Simulation summary

| crystal | theory | remark | result |
|---|---|---|---|
| Co (0001)/rock salt-type KBr (001) | r²SCAN+rVV10 | this method failed a lab check: a work of adhesion's change between two substrates | ideal work of separation (W_sep) 0.46 J m-2; metal–substrate work of adhesion W_a (not exceeding 2σ_metal) 0.46 J m-2; contact angle (CA) 145 deg |
| I41/amd WB(001) on C2/m AlNbO4(110) | r²SCAN+rVV10 | this method failed a lab check: work of separation | separation work 1.24 J m-2 |
| Fdd2 TiP₂S₆ (110) covered by Pm3̄m Ni₃Ge (100) | r²SCAN+rVV10 | this method failed a lab check: work of separation | separation work 2.71 J m-2 |
| R3̄c MgCO₃ (101̄4) covered by C2/c CaGa₄O₇ (201̄) | r²SCAN+rVV10 | - | separation work 0.94 J m-2; shortest nearest-neighbour distance across the interface 1.99 angstrom; interface dipole potential step ΔV -0.12 eV |
| P63/mmc Ru(10-10) on I-42d ZnCN2(100) | r²SCAN+rVV10 | this method failed a lab check: work of separation | separation work 1.26 J m-2 |
| Re (0001)/scheelite-type CaMoO₄ (001) | r²SCAN+rVV10 | the interface didn't stay intact; this method failed a lab check: a work of adhesion's change between two substrates | ideal work of separation (W_sep) 1.40 J m-2; metal–substrate work of adhesion W_a (not exceeding 2σ_metal) 1.40 J m-2; contact angle (CA) 124 deg |
| TiN (001)/Zr-terminated orthorhombic perovskite-type SrZrO₃ (101) | r²SCAN+rVV10 | this method failed a lab check: a work of adhesion's change between two substrates | ideal work of separation (W_sep) 2.42 J m-2; metal–substrate work of adhesion W_a (not exceeding 2σ_metal) 2.42 J m-2 |
| F4̄3m ScPtSb (110) covered by I4/mmm Sr₄As₂O (110) | r²SCAN+rVV10 | - | separation work 1.08 J m-2; shortest nearest-neighbour distance across the interface 2.71 angstrom; interface dipole potential step ΔV -2.53 eV |